We ran SevenNet-0 (machine-learned potential) on VTlF3 (Pm-3m) and found that its shear modulus (Hill average) is 19.82 GPa, its Young's modulus (Hill average) is 53.48 GPa, its highest zone-centre vibration of the computed cell is 318.4 cm⁻¹, its Poisson's ratio (Hill average) is 0.349, its longitudinal speed of sound in a polycrystal is 3.625 km/s and its transverse speed of sound in a polycrystal is 1.745 km/s.
When Ga4PAs2Sb (R3m) is calculated with GFN1-xTB (tight binding) (remark: without LO-TO splitting), the top optical phonon is 325 cm⁻¹.
When BaGaTaO5 (C2/c) is calculated with r2SCAN, the energy of formation is -2.91 eV per atom.
When CuHg2GaSeS3 (P1) is calculated with PBEsol, the volume is 22.3 Å³ per atom.
We ran optB88-vdW on InGaPoSe2 (Cc) (remark: doubtful: it includes the strain energy of another functional's geometry) and found that its energy of formation is -0.40 eV per atom.
We ran optB88-vdW on Sn4SSe2Te (R3m) (remark: doubtful: the gap is so narrow that the bands may be inverted) and found that its mean electron mass is 0.15 electron masses.
When RbCdSbBr5Cl (P1) is calculated with optB88-vdW (remark: doubtful: it includes the strain energy of another functional's geometry), the energy of mixing from RbCdSbCl6 and RbCdSbBr6 in the P312 structure is -1.580 meV/atom.
We ran HSE06 on Rb2Au2SeS3 (Amm2) (remark: doubtful: it includes the strain energy of another functional's geometry) and found that its energy of mixing from RbAuS2 and RbAuSe2 in the P4/mbm structure is 4.229 meV/atom.